First-principles data

Au3Pd4Ta2 (space group C2/m) was studied in PBEsol, where its energy of formation equals -0.37 eV/atom.

Within HSE06, AuBr4Fr5 (space group I4/mmm) is found to have an energy of formation of -1.55 eV/atom.

NiRuSi (space group Pnma) was studied in r2SCAN, where its energy of formation equals -0.53 eV/atom.

Within r2SCAN, Cd2Hg2Zn4Se7S (space group Pm) (remark: doubtful: it includes the strain energy of another functional's geometry) is found to have an energy of formation of -0.65 eV/atom.

Cs4IrO4 (space group C2/m) was studied in PBEsol, where its energy of formation equals -1.24 eV/atom.

Within OFR2, BaBr5PSr3 (space group Imm2) (remark: doubtful: it includes the strain energy of another functional's geometry) is found to have an energy of formation of -2.16 eV/atom.

Within r2SCAN, AgS3ScSn (space group Cmcm) (remark: doubtful: it includes the strain energy of another functional's geometry) is found to have an energy of formation of -1.08 eV/atom.

Ca4CdCu3O8 (space group I4/mmm) was studied in PBEsol, where its energy of formation equals -1.83 eV/atom.

Ti8Al2C3NO2 (space group Cm) was studied in HSE06 (remark: doubtful: it includes the strain energy of another functional's geometry), where its energy of formation equals -1.48 eV/atom.

GeInZr4 (space group P4/mcc) was studied in r2SCAN+D3(BJ)-ATM, where its energy of formation equals -0.54 eV/atom.

A sheet of Te5Ti (space group Cmcm) (1 layer) was studied in r2SCAN (remark: doubtful: it includes the strain energy of another functional's geometry), where its energy of formation equals -0.39 eV/atom.

In2PdSc (space group Cmcm) was studied in HSE06 (remark: doubtful: it includes the strain energy of another functional's geometry), where its energy of formation equals -0.70 eV/atom.

Cr3Si-type PtTa3 was studied in HSE06, where its energy of formation equals -0.51 eV/atom.

As2Fr2Ge (space group Ibam) was studied in PBEsol, where its energy of formation equals -0.37 eV/atom.

ScTe2 (space group Immm) was studied in PBEsol, where its energy of formation equals -1.03 eV/atom.

Within PBEsol, AsP3Sb4Sc8 (space group I4/mmm) is found to have an energy of formation of -1.14 eV/atom.

Within rSCAN, Li2Rb2STe3Zn2 (space group C2) (remark: doubtful: it includes the strain energy of another functional's geometry) is found to have an energy of formation of -1.06 eV/atom.

Within LDA, hafnium digermanide (space group P6222) (remark: doubtful: it includes the strain energy of another functional's geometry) is found to have an energy of formation of -0.53 eV/atom.

Sc3TaNb2C6 (space group C2/m) was studied in r2SCAN, where its energy of formation equals -0.84 eV/atom.

Within r2SCAN+D3(BJ), AsCdSbSn (space group I212121) is found to have an energy of formation of -0.10 eV/atom.

Within r2SCAN+rVV10, Ca2MnO8V2 (space group C2/m) (remark: doubtful: it includes the strain energy of another functional's geometry) is found to have an energy of formation of -2.85 eV/atom.

Within MACE-MPA-0 (machine-learned potential), HfN8Ti7 (space group C2/m) is found to have an energy of formation of -1.78 eV/atom.

Within MACE-MPA-0 (machine-learned potential), Co3FeNi2 (space group P-1) is found to have an energy of formation of -0.01 eV/atom.

12H polytype of cadmium(II) iodide (space group P-3m1) was studied in r2SCAN+D4 (remark: doubtful: it includes the strain energy of another functional's geometry), where its energy of formation equals -0.94 eV/atom. In the lab, CdI2 (CdI2 type, P-3m1) shows a formation enthalpy of -203 kJ/mol.